Calculated properties

When the reaction [C4H12NSi]* + Ru(tmm)(CO)3 → [C4H12NSi]Ru(tmm)(CO)2* + CO (Ru(tmm)(CO)3 = tricarbonyl(trimethylenemethane)ruthenium) at a full inhibitor layer of bis(dimethylamino)dimethylsilane (bound by SiMe2(NMe2)2 + H* → SiC4H12N* + C2H7N; 1.7 per nm²) on amorphous HfO2 with 6.7 OH per nm² (1.19 nm² cell, gas at 10 Pa) is calculated with transition-state theory on optB88-vdW//r2SCAN+rVV10 (remark: not checked against measurements; an unconfirmed saddle; one patch of a glass that a learned potential made; with estimated vibrations), the log10 of the net turnover frequency in s⁻¹ at 150 °C, neglecting competing reactions is -16.4, the log10 of the net turnover frequency in s⁻¹ at 250 °C, neglecting competing reactions is -13.4 and the log10 of the net turnover frequency in s⁻¹ at 350 °C, neglecting competing reactions is -11.3.
We ran transition-state theory on HSE06-D3(BJ)//r2SCAN+rVV10 on the reaction OH* + AcOH → OAc* + H2O (AcOH = acetic acid) on OH-covered wurtzite CoO(0001) (5.7 bridging OH/nm²) as a model for the native oxide on Co (1.40 nm² periodic slab, gas held at 10 Pa) (remark: r2SCAN+rVV10 missed its lab check on sticking probabilities; an upper limit; no saddle was found; with estimated vibrations) and found that its log10 of the net turnover frequency in s⁻¹ at 150 °C, neglecting competing reactions is 4.5, its log10 of the net turnover frequency in s⁻¹ at 250 °C, neglecting competing reactions is 4.5, its log10 of the net turnover frequency in s⁻¹ at 350 °C, neglecting competing reactions is 4.4 and its log10 of the net turnover frequency in s⁻¹ at 450 °C, neglecting competing reactions is 4.4.
When the reaction O-H* + AlMe2(OiPr) → O-AlMe2* + iPrOH (AlMe2(OiPr) = isopropoxodimethylaluminium) at a full inhibitor layer of (dimethylamino)trimethylsilane (bound by SiMe3(NMe2) + H* → SiC3H9* + C2H7N; 2.8 per nm²), less one molecule per cell, on a-SiO2 with a surface OH coverage of 4.1 per nm² (1.45 nm² periodic slab, gas held at 10 Pa) is calculated with transition-state theory on optB88-vdW//r2SCAN+rVV10 (remark: not checked against measurements; from a constrained structure, not a true saddle; one patch of a glass that a learned potential made; the slab has a lower form; the true top may be higher; with estimated vibrations), the log10 of the net turnover frequency in s⁻¹ at 150 °C, neglecting competing reactions is 4.4, the log10 of the net turnover frequency in s⁻¹ at 250 °C, neglecting competing reactions is 4.2 and the log10 of the net turnover frequency in s⁻¹ at 350 °C, neglecting competing reactions is 3.6.
When the reaction [C4H9O3P]H* + MoF6 → [C4H9O3P]MoF5* + HF at a full inhibitor layer of butylphosphonic acid (bound by BuPO3H2 + OH* → PC4H10O3* + H2O; 5.4 per nm²) on a-Al2O3 with a surface OH coverage of 7.2 per nm² (1.11 nm² periodic slab, gas held at 10 Pa) is calculated with transition-state theory on r2SCAN+rVV10 (remark: not checked against measurements; one patch of a glass that a learned potential made; the reference layer relaxed to a lower form; the slab has a lower form; with estimated vibrations), the log10 of the net turnover frequency in s⁻¹ at 250 °C, neglecting competing reactions is -10.5, the log10 of the net turnover frequency in s⁻¹ at 400 °C, neglecting competing reactions is -8.2 and the log10 of the net turnover frequency in s⁻¹ at 550 °C, neglecting competing reactions is -6.8.
When the reaction Hf(MeCp)2Me(OMe) → Hf(MeCp)2(OMe)* + Me* (Hf(MeCp)2Me(OMe) = methoxo(methyl)bis(methylcyclopentadienyl)hafnium) at a full inhibitor layer of butanal (bound by butanal → C4H7O* + ½ H2; 3.8 per nm²) on bare Ru(0001) (1.57 nm² cell, gas at 10 Pa) is calculated with transition-state theory on optB88-vdW//r2SCAN+rVV10 (remark: not checked against measurements; a product has no bond to the surface, and might desorb; the product can fall back, so it assumes a further step that takes 1 s; with estimated vibrations), the log10 of the net turnover frequency in s⁻¹ at 150 °C, neglecting competing reactions is -15.0, the log10 of the net turnover frequency in s⁻¹ at 250 °C, neglecting competing reactions is -15.5 and the log10 of the net turnover frequency in s⁻¹ at 350 °C, neglecting competing reactions is -15.8.
When the reaction HfCp(OMe)3 → C8H13HfO3* + H* (by C-H scission; HfCp(OMe)3 = (cyclopentadienyl)trimethoxohafnium) on pristine Mo(110) (1.12 nm² periodic slab, gas held at 10 Pa) is calculated with transition-state theory on optB88-vdW//r2SCAN+rVV10 (remark: r2SCAN+rVV10 missed its lab check on sticking probabilities), the log10 of the net turnover frequency in s⁻¹ at 150 °C, neglecting competing reactions is 4.1, the log10 of the net turnover frequency in s⁻¹ at 250 °C, neglecting competing reactions is 4.1, the log10 of the net turnover frequency in s⁻¹ at 350 °C, neglecting competing reactions is 4.1 and the log10 of the net turnover frequency in s⁻¹ at 450 °C, neglecting competing reactions is 4.0.
We ran transition-state theory on r2SCAN+rVV10 on the reaction Hf(OiPr)4 → Hf(OiPr)3* + OiPr* (Hf(OiPr)4 = tetraisopropoxohafnium) at a full inhibitor layer of aniline (bound by aniline → C6H6N* + ½ H2; 5.4 per nm²), less one molecule per cell, on pristine Cu(111) (1.48 nm² periodic slab, gas held at 10 Pa) (remark: not checked against measurements; from a constrained structure, not a true saddle; the final products' energy is unknown; with estimated vibrations) and found that its log10 of the net turnover frequency in s⁻¹ at 150 °C, neglecting competing reactions is -36.1, its log10 of the net turnover frequency in s⁻¹ at 250 °C, neglecting competing reactions is -30.0 and its log10 of the net turnover frequency in s⁻¹ at 350 °C, neglecting competing reactions is -25.8.
When the reaction MoF5* + H2 → MoHF4* + HF on a-Si3N4 (4.3 NH2/nm², 4.3 NH/nm²) after the reaction N-H* + MoF6 → N-MoF5* + HF (1.16 nm² periodic slab, gas held at 10 Pa) is calculated with transition-state theory on rev-vdW-DF2//r2SCAN+rVV10 (remark: not checked against measurements; its edge-sharing tetrahedra may be unusually reactive; one patch of a glass that a learned potential made; the precursor's own reaction is doubtful; the saddle may be that of another motion; the slab has a lower form), the log10 of the net turnover frequency in s⁻¹ at 150 °C, neglecting competing reactions is -13.1, the log10 of the net turnover frequency in s⁻¹ at 250 °C, neglecting competing reactions is -9.6, the log10 of the net turnover frequency in s⁻¹ at 350 °C, neglecting competing reactions is -7.3 and the log10 of the net turnover frequency in s⁻¹ at 450 °C, neglecting competing reactions is -5.7.
We ran transition-state theory on HSE06-D3(BJ)//r2SCAN+rVV10 on the reaction Si-H* + PH2(tBu) → Si-PH2* + isobutane (PH2(tBu) = (tert-butyl)phosphine) on hydrogen-terminated silicon (110) surface with one H atom on each topmost Si (1.25 nm² periodic slab, gas held at 10 Pa) (remark: r2SCAN+rVV10 missed its lab check on sticking probabilities; from a constrained structure, not a true saddle; with estimated vibrations) and found that its log10 of the net turnover frequency in s⁻¹ at 150 °C, neglecting competing reactions is -39.1, its log10 of the net turnover frequency in s⁻¹ at 250 °C, neglecting competing reactions is -31.6, its log10 of the net turnover frequency in s⁻¹ at 350 °C, neglecting competing reactions is -26.5 and its log10 of the net turnover frequency in s⁻¹ at 450 °C, neglecting competing reactions is -22.8.
When the reaction [C2H3O2]* + Hf(MeCp)2Me(OMe) → Me* + [C2H3O2]Hf(MeCp)2(OMe)* (Hf(MeCp)2Me(OMe) = methoxo(methyl)bis(methylcyclopentadienyl)hafnium) at a full inhibitor layer of acetic acid (bound by AcOH → C2H3O2* + ½ H2; 7.4 per nm²), less one molecule per cell, on bare W(110) (1.48 nm² cell, gas at 10 Pa) is calculated with transition-state theory on rev-vdW-DF2//r2SCAN+rVV10 (remark: not checked against measurements; from a constrained structure, not a true saddle; the final products' energy is unknown; with estimated vibrations), the log10 of the net turnover frequency in s⁻¹ at 150 °C, neglecting competing reactions is -57.5, the log10 of the net turnover frequency in s⁻¹ at 250 °C, neglecting competing reactions is -47.5 and the log10 of the net turnover frequency in s⁻¹ at 350 °C, neglecting competing reactions is -40.7.
We ran transition-state theory on optB88-vdW//r2SCAN+rVV10 on the reaction Hf(NMe2)4 → C8H23HfN4* + H* (by C-H scission, on the surface's metal atoms; Hf(NMe2)4 = tetrakis(dimethylamido)hafnium) at a full inhibitor layer of butylphosphonic acid (bound by BuPO3H2 → PC4H10O3* + ½ H2; 5.6 per nm²) on clean TiN(100) surface (1.78 nm² periodic slab, gas held at 10 Pa) (remark: not checked against measurements; a surface atom is drawn up, over an unknown barrier; from a constrained structure, not a true saddle; its electronic state is in doubt; the final products' energy is unknown; with estimated vibrations) and found that its log10 of the net turnover frequency in s⁻¹ at 150 °C, neglecting competing reactions is -112.9, its log10 of the net turnover frequency in s⁻¹ at 250 °C, neglecting competing reactions is -92.8 and its log10 of the net turnover frequency in s⁻¹ at 350 °C, neglecting competing reactions is -79.1.
When the reaction Ru(tmm)(CO)3 → C7H5O3Ru* + H* (by C-H scission; Ru(tmm)(CO)3 = tricarbonyl(trimethylenemethane)ruthenium) on native copper oxide modeled as Cu2O(100) with 5.6 bridging OH nm⁻² (1.43 nm² periodic slab, gas held at 10 Pa) is calculated with transition-state theory on rev-vdW-DF2//r2SCAN+rVV10 (remark: this method missed its lab check on sticking probabilities; a by-product's leaving isn't counted; a lower path may exist; the product can fall back, so it assumes a further step that takes 1 s; with estimated vibrations), the log10 of the net turnover frequency in s⁻¹ at 150 °C, neglecting competing reactions is -13.2, the log10 of the net turnover frequency in s⁻¹ at 250 °C, neglecting competing reactions is -13.2, the log10 of the net turnover frequency in s⁻¹ at 350 °C, neglecting competing reactions is -13.3 and the log10 of the net turnover frequency in s⁻¹ at 450 °C, neglecting competing reactions is -13.4.
When the reaction Mo(MeCp)(CO)2(NO) → O* + C8H7MoNO2* (Mo(MeCp)(CO)2(NO) = dicarbonyl(methylcyclopentadienyl)(nitrosyl)molybdenum) on bare C54-TiSi2(001) (1.57 nm² cell, gas at 10 Pa) is calculated with transition-state theory on optB88-vdW//r2SCAN+rVV10 (remark: r2SCAN+rVV10 missed its lab check on sticking probabilities; other bonds change too; the adsorbed molecule has a nearly broken bond; the slab has a lower form), the log10 of the net turnover frequency in s⁻¹ at 150 °C, neglecting competing reactions is 4.2, the log10 of the net turnover frequency in s⁻¹ at 250 °C, neglecting competing reactions is 4.2, the log10 of the net turnover frequency in s⁻¹ at 350 °C, neglecting competing reactions is 4.1 and the log10 of the net turnover frequency in s⁻¹ at 450 °C, neglecting competing reactions is 4.1.